Relaxed structures from a DFT study of these cases:
- V on Si's site with added H near the interface of nitrided SiO2 on the polar faces of 4H-SiC
- V on Si's site near the interface of nitrided SiO2 on the polar faces of 4H-SiC

They can include metastable forms and reference structures, such as a clean host or a free molecule. Learned potentials proposed many of the starting structures, and made any amorphous part.

A periodic cell (C83H4N13O62Si121V, charge +1, net moment 1 μB), relaxed in r2SCAN:
284
Lattice="11.0972 0 0 -0.4268 11.089 0 -0.4669 -0.38 26.8402" pbc="T T T"
C 7.989 0.708 0.541
C 2.029 2.065 0.713
C 6.345 6.522 0.75
C 3.289 7.293 0.689
C 0.212 7.955 0.681
C 10.132 2.946 0.793
N 5.009 1.384 0.92
C 1.219 5.064 0.861
N 8.379 8.794 0.883
N 5.41 9.573 0.862
N 2.454 10.257 0.94
N 10.547 10.978 0.895
N 7.098 3.615 0.967
N 4.197 4.291 0.97
N 9.254 5.831 1.003
Si 7.108 10.015 1.245
Si 9.732 1.142 1.3
Si 6.685 1.909 1.342
Si 5.031 7.859 1.27
Si 1.998 8.557 1.322
Si 10.05 9.296 1.287
Si 1.58 0.331 1.353
Si 3.761 2.595 1.353
Si 0.766 3.338 1.418
Si 8.78 4.143 1.421
Si 5.846 4.785 1.428
Si 2.948 5.521 1.419
Si 8.053 7.084 1.395
Si 4.144 10.765 1.352
Si -0.154 6.257 1.458
C 1.582 0.385 3.247
C 9.688 1.141 3.21
C 6.715 1.864 3.236
C 4.998 7.78 3.193
C 1.997 8.504 3.225
C 10.13 9.247 3.206
C 7.134 10.036 3.181
C 4.148 10.74 3.244
C 3.718 2.599 3.254
C 0.749 3.342 3.289
C 8.834 4.096 3.293
C 5.86 4.837 3.297
C 2.887 5.571 3.29
C -0.115 6.296 3.312
C 7.984 7.065 3.274
Si 8.842 10.494 3.836
Si 6.283 0.148 3.867
Si 3.292 0.877 3.879
Si 0.304 1.612 3.874
Si 8.412 2.361 3.879
Si 5.433 3.098 3.886
Si 2.458 3.837 3.901
Si 10.55 4.571 3.91
Si 7.561 5.337 3.912
Si 4.588 6.071 3.896
Si 1.595 6.793 3.897
Si 9.694 7.546 3.896
Si 6.704 8.305 3.851
Si 3.716 9.012 3.852
Si 0.726 9.746 3.863
C 8.842 10.489 5.75
C 6.285 0.146 5.774
C 3.298 0.881 5.78
C 0.306 1.616 5.773
C 8.418 2.361 5.777
C 5.443 3.103 5.779
C 2.453 3.843 5.79
C 10.55 4.581 5.793
C 7.562 5.335 5.799
C 4.584 6.072 5.79
C 1.591 6.797 5.793
C 9.693 7.546 5.788
C 6.7 8.291 5.768
C 3.717 9.011 5.767
C 0.733 9.744 5.769
Si 1.588 0.379 6.379
Si 9.693 1.12 6.38
Si 6.715 1.869 6.403
Si 3.74 2.611 6.385
Si 0.736 3.35 6.384
Si 8.837 4.095 6.396
Si 5.858 4.834 6.41
Si 2.88 5.571 6.405
Si -0.125 6.314 6.401
Si 7.984 7.06 6.41
Si 5 7.792 6.408
Si 2.013 8.517 6.403
Si 10.121 9.265 6.397
Si 7.136 10.006 6.396
Si 4.153 10.737 6.39
C 1.596 0.38 8.285
C 9.693 1.118 8.266
C 6.714 1.872 8.302
C 3.752 2.618 8.267
C 0.731 3.358 8.27
C 8.831 4.1 8.276
C 5.855 4.833 8.307
C 2.88 5.571 8.295
C -0.13 6.321 8.287
C 7.986 7.057 8.312
C 4.997 7.786 8.31
C 2.01 8.513 8.31
C 10.125 9.268 8.299
C 7.137 10.004 8.302
C 4.157 10.736 8.296
Si 2.044 2.127 8.818
Si -0.124 -0.097 8.916
Si 7.994 0.639 8.93
Si 5.007 1.376 8.921
Si 10.094 2.85 8.857
Si 7.135 3.604 8.928
Si 4.154 4.34 8.936
Si 1.164 5.109 8.887
Si 9.27 5.816 8.928
Si 6.279 6.557 8.941
Si 0.295 8.033 8.944
Si 8.421 8.782 8.939
Si 5.433 9.502 8.939
Si 2.458 10.228 8.903
Si 3.294 7.286 8.954
C 2.071 2.208 10.666
C 10.083 2.851 10.715
C -0.125 -0.089 10.818
C 7.996 0.644 10.837
C 4.999 1.373 10.829
C 7.138 3.607 10.83
C 1.158 5.127 10.762
C 9.271 5.812 10.837
C 6.281 6.556 10.844
C 8.428 8.789 10.845
C 5.433 9.488 10.849
C 2.493 10.164 10.815
C 4.157 4.345 10.855
C 3.284 7.27 10.873
C 0.281 8.029 10.864
Si 0.708 3.371 11.162
V 1.728 0.472 11.338
Si 9.716 1.162 11.45
Si 6.709 1.885 11.444
Si 8.86 4.077 11.439
Si 7.993 7.057 11.447
Si 3.738 2.626 11.462
Si 5.873 4.835 11.482
Si 2.846 5.544 11.495
Si -0.129 6.292 11.492
Si 4.991 7.757 11.502
Si 1.979 8.475 11.508
Si 10.13 9.289 11.497
Si 7.136 10.008 11.465
Si 4.176 10.731 11.467
H 0.891 0.16 12.859
C 0.737 3.295 12.895
C 6.678 1.886 13.315
C 7.995 7.06 13.315
C 9.725 1.177 13.36
C 3.675 2.604 13.373
C 8.898 4.054 13.363
C 5.899 4.832 13.397
C 2.824 5.501 13.434
C -0.13 6.257 13.448
C 4.967 7.725 13.428
C 1.96 8.486 13.403
C 10.12 9.313 13.427
C 7.112 10.013 13.355
C 4.127 10.706 13.361
C 1.526 0.403 13.758
Si 8.394 2.364 13.941
Si 2.211 3.744 13.902
Si -0.382 4.402 13.901
Si 7.655 5.332 13.937
Si 6.257 0.163 13.961
Si 3.348 0.887 14.024
Si 0.305 1.894 14.021
Si 5.424 3.13 14.003
Si 9.666 7.576 13.987
Si 6.697 8.267 13.989
Si 3.681 8.971 13.961
Si 8.8 10.556 13.978
Si 4.552 5.963 14.069
Si 1.563 6.715 14.111
Si 0.703 9.664 14.214
C 0.725 3.367 15.227
H 6.71 8.264 15.47
O 3.64 0.968 15.642
O 8.383 2.194 15.58
O 7.935 5.44 15.552
O 3.478 8.917 15.584
O 8.555 10.744 15.609
N 6.299 0.412 15.7
O 4.545 5.679 15.706
N 9.504 7.751 15.7
N 5.369 3.105 15.758
N 1.628 6.746 15.89
N 0.745 9.359 15.923
Si 7.919 0.758 16.221
Si 5.061 1.468 16.313
H 0.705 3.365 16.315
Si 2.156 8.368 16.358
Si 8.971 6.294 16.459
O 10.339 5.41 16.719
Si 5 4.495 16.752
Si -0.635 8.72 16.774
Si 0.6 6.201 17.214
O 6.109 5.167 17.732
O 7.903 0.87 17.795
O 3.895 3.918 17.83
O 8.207 6.76 17.771
O 0.018 7.622 17.778
O 4.914 1.519 17.923
O 2.634 8.318 17.872
O 9.733 9.642 17.875
O 1.157 5.6 18.631
Si 6.858 6.343 18.552
O 5.938 7.668 18.709
O 0.272 0.616 18.826
Si 3.982 2.58 18.763
O 2.511 1.947 18.942
Si 7.606 0.382 19.303
O 6.017 10.333 19.337
O 2.055 10.37 19.332
Si 9.995 10.45 19.251
Si 2.473 8.81 19.395
Si 1.721 0.698 19.556
O 8.992 -0.239 19.811
Si 5.532 8.83 19.77
O 7.425 5.802 19.955
Si 0.678 6.336 20.048
O 3.945 8.772 20.046
O 10.137 6.19 20.124
O 1.428 7.797 20.119
O 7.389 1.732 20.154
O 4.6 2.808 20.225
O -0.389 9.788 20.582
Si 8.797 5.51 20.77
O 8.912 3.883 20.88
O 1.44 0.827 21.158
O 6.247 8.438 21.156
Si 7.898 2.706 21.359
O 1.188 5.609 21.406
Si 5.107 2.616 21.749
Si 0.211 10.662 21.84
O 6.525 3.386 21.912
O 5.418 1.072 22.154
O 8.573 6.142 22.229
O 7.603 10.418 22.171
O 8.63 1.834 22.513
Si 6.61 9.201 22.518
O 10.53 0.067 22.771
O 3.96 3.123 22.751
O 1.255 9.891 22.81
Si 8.972 0.328 23.009
Si 1.289 5.771 23.008
O 5.306 9.807 23.247
O 2.348 6.914 23.437
Si 5.273 0.234 23.533
Si 7.727 6.608 23.503
O 7.334 8.162 23.476
O 1.817 4.371 23.589
O 6.396 5.699 23.663
O -0.105 6.136 23.729
O 3.714 0.216 23.877
Si 3.18 3.658 24.05
Si 2.032 10.348 24.166
O 8.629 0.01 24.577
O 4.589 7.313 24.693
O 6.141 0.867 24.77
O 4.204 4.671 24.787
Si 5.297 5.857 24.826
O 8.63 6.527 24.821
Si 2.991 7.516 24.784
O 2.569 9.048 24.939
O 1.5 0.123 25.132
O 2.657 2.521 25.076
Si 10.125 6.053 25.093
O -0.053 2.156 25.203
O 8.269 2.371 25.345
Si 7.601 0.868 25.506
O 9.99 4.47 25.459
Si 1.423 1.648 25.676
Si 9.736 2.912 25.811
O 2.528 6.692 26.115
O -0.285 7.149 26.114
O 6.136 5.864 26.203
H 0.797 4.69 26.61

A periodic cell (C83H4N13O62Si121V, charge +1, net moment 1 μB), relaxed in r2SCAN:
284
Lattice="11.0972 0 0 -0.4268 11.089 0 -0.4669 -0.38 26.8402" pbc="T T T"
C 7.986 0.705 0.542
C 2.025 2.062 0.713
C 3.285 7.291 0.69
C 0.207 7.952 0.683
C 10.128 2.942 0.794
C 6.341 6.518 0.751
N 5.005 1.381 0.922
C 1.214 5.061 0.863
N 8.374 8.79 0.887
N 5.405 9.57 0.865
N 2.449 10.253 0.942
N 10.543 10.974 0.898
N 7.093 3.611 0.97
N 4.192 4.287 0.972
N 9.249 5.827 1.008
Si 7.104 10.012 1.246
Si 9.727 1.139 1.302
Si 6.681 1.905 1.343
Si 5.027 7.856 1.271
Si 1.993 8.554 1.325
Si 10.045 9.292 1.289
Si 1.575 0.328 1.354
Si 3.756 2.591 1.354
Si 0.762 3.334 1.419
Si 8.776 4.138 1.424
Si 5.841 4.781 1.428
Si 2.943 5.518 1.419
Si 8.048 7.08 1.398
Si 4.139 10.761 1.354
Si -0.159 6.253 1.46
C 1.577 0.381 3.249
C 9.683 1.136 3.213
C 6.71 1.86 3.239
C 4.993 7.776 3.194
C 1.991 8.501 3.228
C 10.125 9.243 3.21
C 7.129 10.031 3.183
C 4.142 10.736 3.247
C 3.713 2.595 3.256
C 0.744 3.337 3.291
C 8.83 4.09 3.296
C 5.855 4.832 3.298
C 2.881 5.567 3.291
C -0.121 6.292 3.316
C 7.98 7.061 3.278
Si 8.837 10.49 3.839
Si 6.277 0.143 3.868
Si 3.287 0.872 3.881
Si 0.299 1.608 3.877
Si 8.407 2.355 3.882
Si 5.428 3.093 3.887
Si 2.453 3.833 3.902
Si 10.545 4.566 3.913
Si 7.556 5.332 3.913
Si 4.582 6.066 3.896
Si 1.59 6.789 3.899
Si 9.689 7.543 3.9
Si 6.698 8.301 3.852
Si 3.71 9.008 3.854
Si 0.721 9.742 3.866
C 6.278 0.141 5.775
C 3.291 0.876 5.784
C 0.299 1.611 5.778
C 8.414 2.353 5.785
C 5.436 3.098 5.779
C 2.447 3.838 5.791
C 10.545 4.575 5.796
C 7.556 5.329 5.799
C 4.579 6.066 5.79
C 1.586 6.792 5.795
C 9.687 7.544 5.795
C 6.693 8.285 5.768
C 3.711 9.006 5.769
C 0.726 9.74 5.774
C 8.836 10.484 5.756
Si 1.582 0.374 6.382
Si 9.69 1.112 6.387
Si 6.706 1.863 6.404
Si 3.733 2.607 6.389
Si 0.732 3.344 6.389
Si 8.831 4.089 6.397
Si 5.852 4.828 6.41
Si 2.875 5.566 6.406
Si -0.13 6.308 6.401
Si 7.976 7.053 6.409
Si 4.993 7.786 6.409
Si 2.008 8.513 6.407
Si 10.116 9.264 6.405
Si 7.127 10 6.396
Si 4.146 10.732 6.394
C 1.594 0.375 8.291
C 9.693 1.105 8.288
C 6.705 1.867 8.301
C 3.745 2.612 8.271
C 0.727 3.35 8.277
C 8.823 4.094 8.275
C 5.847 4.826 8.306
C 2.875 5.564 8.293
C -0.137 6.315 8.284
C 7.978 7.049 8.308
C 4.99 7.78 8.309
C 2.004 8.509 8.316
C 10.12 9.271 8.322
C 7.125 9.996 8.299
C 4.149 10.731 8.299
Si 2.044 2.116 8.837
Si -0.106 -0.096 8.914
Si 7.975 0.63 8.926
Si 4.998 1.371 8.927
Si 10.087 2.849 8.858
Si 7.127 3.598 8.93
Si 4.146 4.333 8.94
Si 1.159 5.106 8.885
Si 9.263 5.81 8.928
Si 6.269 6.549 8.94
Si 0.291 8.022 8.947
Si 8.403 8.772 8.934
Si 5.421 9.494 8.94
Si 2.453 10.226 8.917
Si 3.288 7.278 8.954
C 2.065 2.188 10.683
C 10.072 2.844 10.712
C 7.948 0.634 10.826
C 4.981 1.369 10.834
C 7.129 3.6 10.831
C 1.152 5.123 10.753
C 9.262 5.805 10.836
C 6.264 6.543 10.841
C 8.385 8.763 10.832
C 5.415 9.477 10.849
C 2.486 10.159 10.824
C 10.894 -0.117 10.873
C 4.148 4.337 10.857
C 3.274 7.26 10.867
C 0.271 8.017 10.86
Si 0.708 3.367 11.155
Si 9.616 1.19 11.444
Si 8.85 4.075 11.445
Si 7.97 7.034 11.447
V 1.787 0.472 11.454
Si 6.683 1.884 11.453
Si 3.732 2.626 11.485
Si 5.863 4.827 11.488
Si 2.837 5.537 11.5
Si -0.134 6.275 11.5
Si 4.979 7.745 11.504
Si 1.976 8.464 11.51
Si 10.066 9.202 11.493
Si 7.11 9.995 11.469
Si 4.175 10.727 11.487
H 0.209 0.03 11.926
C 0.738 3.31 12.88
C 9.715 1.169 13.332
C 6.68 1.883 13.321
C 7.991 7.053 13.311
C 3.686 2.606 13.39
C 8.897 4.048 13.363
C 5.9 4.83 13.4
C 2.82 5.497 13.435
C 4.963 7.718 13.424
C 1.963 8.478 13.385
C 10.106 9.302 13.394
C 7.106 10.005 13.352
C 4.138 10.709 13.372
C -0.133 6.247 13.45
C 1.596 0.407 13.597
Si 0.359 1.828 13.921
Si 8.401 2.36 13.944
Si 2.21 3.733 13.903
Si -0.378 4.378 13.91
Si 7.656 5.328 13.941
Si 3.68 8.975 13.949
Si 6.259 0.159 13.972
Si 5.426 3.129 14.013
Si 9.668 7.572 13.981
Si 6.692 8.258 13.988
Si 8.797 10.547 13.957
Si 3.337 0.883 14.059
Si 4.547 5.958 14.07
Si 1.562 6.723 14.104
Si 0.716 9.732 14.11
C 0.726 3.309 15.201
H 6.704 8.256 15.467
O 8.403 2.19 15.579
O 7.948 5.445 15.552
O 3.478 8.936 15.568
O 8.57 10.739 15.589
N 6.321 0.411 15.709
O 3.671 0.975 15.672
O 4.547 5.677 15.706
N 9.496 7.768 15.686
N 5.394 3.11 15.768
N 0.731 9.401 15.846
N 1.632 6.779 15.876
Si 7.942 0.752 16.218
Si 5.088 1.474 16.329
H 0.706 3.282 16.289
Si 2.133 8.419 16.323
Si 8.984 6.308 16.453
O 10.358 5.431 16.703
Si -0.63 8.761 16.729
Si 5.014 4.5 16.753
Si 0.61 6.238 17.199
O 6.124 5.178 17.726
O 0.025 7.666 17.742
O 7.934 0.867 17.793
O 3.913 3.928 17.836
O 8.228 6.764 17.773
O 2.601 8.393 17.842
O 9.749 9.679 17.847
O 4.944 1.534 17.942
Si 6.876 6.351 18.547
O 1.161 5.639 18.619
O 5.962 7.68 18.697
O 0.29 0.637 18.825
Si 4.004 2.594 18.774
O 2.529 1.972 18.963
Si 10.013 10.466 19.235
Si 7.627 0.386 19.301
O 6.033 10.342 19.334
Si 2.475 8.84 19.379
O 2.079 10.406 19.37
Si 1.73 0.727 19.572
O 9.01 -0.238 19.811
Si 5.543 8.837 19.756
O 7.434 5.808 19.953
Si 0.685 6.362 20.041
O 3.954 8.771 20.012
O 10.144 6.21 20.122
O 1.436 7.822 20.105
O 7.411 1.739 20.151
O 4.623 2.829 20.235
O -0.371 9.798 20.566
Si 8.807 5.52 20.766
O 8.929 3.893 20.879
O 1.424 0.853 21.171
O 6.241 8.443 21.151
Si 7.921 2.711 21.358
O 1.195 5.634 21.399
Si 5.128 2.623 21.755
Si 0.214 10.665 21.834
O 6.55 3.386 21.922
O 5.431 1.075 22.152
O 8.577 6.147 22.228
O 7.59 10.429 22.168
O 8.656 1.836 22.509
Si 6.605 9.206 22.513
O 10.528 0.039 22.775
O 3.984 3.124 22.764
O 1.266 9.897 22.8
Si 8.974 0.326 23.006
Si 1.296 5.778 23.002
O 5.301 9.806 23.247
O 2.352 6.919 23.44
Si 5.275 0.236 23.529
Si 7.728 6.615 23.498
O 7.336 8.168 23.468
O 1.829 4.373 23.569
O 6.395 5.709 23.664
O -0.097 6.133 23.731
O 3.715 0.227 23.873
Si 3.186 3.664 24.05
Si 2.035 10.354 24.159
O 8.629 0.011 24.575
O 4.59 7.32 24.707
O 6.139 0.865 24.772
O 4.201 4.681 24.793
Si 5.298 5.863 24.829
O 8.633 6.533 24.817
Si 2.992 7.523 24.788
O 2.571 9.057 24.937
O 1.502 0.128 25.127
O 2.653 2.531 25.078
Si 10.125 6.053 25.09
O -0.056 2.158 25.204
O 8.265 2.371 25.347
Si 7.6 0.867 25.504
O 9.985 4.471 25.462
Si 1.422 1.651 25.674
Si 9.732 2.912 25.811
O 2.52 6.7 26.117
O -0.288 7.147 26.117
O 6.14 5.863 26.206
H 0.79 4.687 26.613

A periodic cell (C83H4N13O62Si121V, charge +2), relaxed in r2SCAN:
284
Lattice="11.0972 0 0 -0.4268 11.089 0 -0.4669 -0.38 26.8402" pbc="T T T"
C 7.985 0.704 0.543
C 2.025 2.06 0.714
C 3.285 7.29 0.69
C 0.208 7.95 0.683
C 10.129 2.941 0.795
C 6.342 6.516 0.753
N 5.004 1.379 0.925
C 1.215 5.06 0.865
N 8.373 8.788 0.888
N 5.405 9.569 0.867
N 2.449 10.252 0.943
N 10.542 10.973 0.899
N 7.094 3.609 0.974
N 4.193 4.286 0.975
N 9.25 5.825 1.011
Si 7.103 10.011 1.243
Si 9.727 1.138 1.298
Si 6.681 1.903 1.342
Si 5.027 7.854 1.268
Si 1.993 8.552 1.322
Si 10.045 9.29 1.285
Si 1.575 0.327 1.35
Si 3.755 2.59 1.352
Si 0.763 3.333 1.417
Si 8.776 4.136 1.423
Si 5.842 4.779 1.429
Si 2.944 5.517 1.419
Si 8.048 7.078 1.397
Si 4.138 10.76 1.351
Si -0.159 6.251 1.459
C 1.576 0.38 3.249
C 9.682 1.135 3.213
C 6.708 1.858 3.243
C 4.993 7.774 3.196
C 1.992 8.498 3.228
C 10.123 9.24 3.209
C 7.128 10.03 3.185
C 4.141 10.735 3.247
C 3.712 2.594 3.258
C 0.744 3.336 3.293
C 8.83 4.089 3.3
C 5.855 4.83 3.303
C 2.881 5.565 3.295
C -0.12 6.289 3.318
C 7.979 7.059 3.28
Si 6.698 8.299 3.849
Si 3.71 9.007 3.85
Si 8.836 10.488 3.834
Si 6.276 0.141 3.866
Si 3.287 0.872 3.876
Si 0.297 1.607 3.871
Si 8.405 2.354 3.879
Si 5.425 3.091 3.888
Si 2.452 3.831 3.902
Si 10.545 4.563 3.912
Si 7.556 5.33 3.913
Si 4.582 6.065 3.895
Si 1.59 6.788 3.897
Si 9.689 7.54 3.895
Si 0.72 9.739 3.858
C 6.275 0.139 5.781
C 3.29 0.876 5.782
C 0.296 1.61 5.775
C 8.41 2.353 5.785
C 5.431 3.095 5.79
C 2.445 3.836 5.798
C 10.546 4.571 5.803
C 7.556 5.325 5.805
C 4.578 6.064 5.794
C 1.586 6.792 5.799
C 9.687 7.537 5.793
C 6.694 8.283 5.77
C 3.71 9.005 5.771
C 0.724 9.737 5.769
C 8.834 10.482 5.755
Si 1.58 0.373 6.365
Si 9.686 1.112 6.376
Si 6.705 1.861 6.402
Si 3.727 2.603 6.391
Si 0.733 3.339 6.388
Si 8.831 4.086 6.396
Si 5.851 4.826 6.41
Si 2.875 5.566 6.403
Si -0.13 6.305 6.399
Si 7.977 7.051 6.406
Si 4.994 7.785 6.403
Si 2.006 8.515 6.4
Si 10.114 9.258 6.39
Si 7.126 9.998 6.391
Si 4.14 10.73 6.39
C 1.582 0.372 8.268
C 9.686 1.109 8.278
C 6.704 1.865 8.308
C 3.733 2.607 8.291
C 0.731 3.342 8.291
C 8.827 4.09 8.284
C 5.848 4.823 8.313
C 2.874 5.566 8.299
C -0.135 6.309 8.291
C 7.98 7.046 8.315
C 4.99 7.78 8.308
C 2.001 8.515 8.319
C 10.117 9.259 8.305
C 7.124 9.995 8.302
C 4.138 10.732 8.308
Si 2.03 2.093 8.842
Si -0.121 -0.106 8.886
Si 7.978 0.627 8.92
Si 4.998 1.37 8.925
Si 10.091 2.845 8.859
Si 7.13 3.596 8.93
Si 4.145 4.333 8.937
Si 1.161 5.099 8.884
Si 9.265 5.807 8.927
Si 6.27 6.55 8.937
Si 3.288 7.286 8.942
Si 0.289 8.02 8.938
Si 8.407 8.772 8.931
Si 5.416 9.495 8.932
Si 2.43 10.239 8.909
C 2.054 2.088 10.732
C 10.09 2.84 10.73
C -0.12 -0.103 10.82
C 7.982 0.628 10.836
C 4.997 1.37 10.833
C 7.14 3.599 10.84
C 1.163 5.101 10.764
C 9.27 5.8 10.843
C 6.271 6.55 10.844
C 8.412 8.781 10.839
C 5.402 9.486 10.844
C 4.145 4.334 10.86
C 3.274 7.284 10.859
C 0.275 8.011 10.861
C 2.427 10.226 10.854
Si 0.719 3.343 11.172
Si 9.697 1.152 11.409
Si 6.7 1.882 11.447
Si 7.986 7.043 11.445
V 1.591 0.414 11.521
Si 3.74 2.609 11.477
Si 8.862 4.07 11.45
Si 5.871 4.829 11.486
Si 2.848 5.556 11.478
Si -0.128 6.271 11.496
Si 4.981 7.752 11.496
Si 1.966 8.479 11.504
Si 10.114 9.251 11.491
Si 7.108 9.989 11.456
Si 4.16 10.742 11.475
C 0.775 3.337 12.914
C 9.515 1.079 13.282
C 6.65 1.884 13.319
C 7.999 7.051 13.312
C 7.06 9.966 13.345
C 3.704 2.626 13.388
C 8.92 4.034 13.387
C 5.914 4.837 13.402
C 2.845 5.554 13.415
C 4.956 7.721 13.421
C 1.958 8.498 13.384
C 10.108 9.307 13.399
C 4.143 10.71 13.363
C -0.121 6.249 13.457
C 1.629 0.414 13.61
Si 8.331 2.37 13.948
Si 2.306 3.834 13.884
Si -0.355 4.4 13.937
Si 7.671 5.33 13.948
Si 6.255 0.153 13.975
Si 5.432 3.145 14.02
Si 9.672 7.569 13.985
Si 6.676 8.232 13.99
Si 3.679 8.98 13.951
Si 8.721 10.448 13.956
Si 3.401 0.891 14.056
H 10.307 1.204 14.084
Si 0.751 1.975 14.079
Si 4.57 5.975 14.072
Si 1.567 6.75 14.111
Si 0.708 9.721 14.132
C 0.897 3.43 15.275
H 6.694 8.234 15.47
O 8.429 2.164 15.571
O 7.958 5.449 15.556
O 3.476 8.957 15.568
O 8.563 10.715 15.579
N 6.323 0.411 15.708
O 3.682 0.987 15.668
O 4.541 5.672 15.7
N 9.498 7.778 15.686
N 5.409 3.116 15.77
N 1.641 6.797 15.876
N 0.732 9.417 15.856
Si 7.944 0.734 16.226
Si 5.103 1.484 16.342
Si 2.142 8.434 16.338
H 0.943 3.408 16.361
Si 8.99 6.317 16.459
O 10.373 5.441 16.681
Si -0.636 8.772 16.739
Si 5.022 4.509 16.764
Si 0.618 6.251 17.206
O 6.133 5.194 17.719
O 0.027 7.675 17.74
O 7.939 0.858 17.794
O 3.919 3.928 17.835
O 8.238 6.771 17.776
O 9.745 9.692 17.848
O 4.952 1.54 17.946
O 2.609 8.402 17.851
O 1.165 5.645 18.617
Si 6.884 6.361 18.558
O 5.97 7.689 18.698
O 0.302 0.638 18.817
Si 4.009 2.599 18.787
O 2.534 1.973 18.956
Si 10.02 10.475 19.243
Si 7.631 0.391 19.315
O 6.039 10.346 19.339
Si 2.483 8.845 19.395
O 2.09 10.412 19.372
Si 1.737 0.73 19.578
O 9.019 -0.226 19.817
Si 5.552 8.841 19.767
O 7.443 5.807 19.953
O 3.962 8.77 20.019
O 7.416 1.751 20.146
O 10.15 6.21 20.12
Si 0.69 6.361 20.052
O 1.439 7.823 20.104
O 4.628 2.837 20.241
O -0.361 9.803 20.565
Si 8.815 5.522 20.775
O 8.937 3.896 20.882
O 1.427 0.859 21.172
O 6.254 8.441 21.155
Si 7.926 2.716 21.363
O 1.204 5.632 21.402
Si 5.134 2.627 21.766
Si 0.22 10.669 21.84
O 6.556 3.392 21.924
O 5.437 1.078 22.152
O 8.581 6.155 22.23
O 7.595 10.43 22.167
O 8.66 1.835 22.508
Si 6.611 9.206 22.52
O 10.532 0.039 22.776
O 3.987 3.126 22.769
O 1.274 9.899 22.799
Si 8.978 0.325 23.009
Si 1.302 5.776 23.009
O 5.302 9.808 23.244
O 2.358 6.919 23.442
Si 5.277 0.237 23.529
Si 7.731 6.617 23.505
O 7.339 8.171 23.477
O 1.832 4.371 23.574
O 6.398 5.709 23.665
O -0.094 6.133 23.731
O 3.717 0.23 23.87
Si 3.189 3.663 24.056
Si 2.041 10.355 24.161
O 8.631 0.011 24.577
O 4.595 7.319 24.715
O 6.14 0.865 24.773
O 4.205 4.681 24.799
Si 5.302 5.862 24.832
O 8.636 6.53 24.821
Si 2.997 7.524 24.79
O 2.578 9.058 24.939
O 1.505 0.126 25.128
O 2.656 2.53 25.083
Si 10.129 6.052 25.09
O -0.055 2.155 25.205
O 8.266 2.372 25.349
Si 7.6 0.868 25.503
O 9.99 4.47 25.464
Si 1.423 1.649 25.673
Si 9.734 2.912 25.811
O 2.52 6.699 26.118
O -0.284 7.145 26.119
O 6.144 5.858 26.209
H 0.792 4.687 26.615
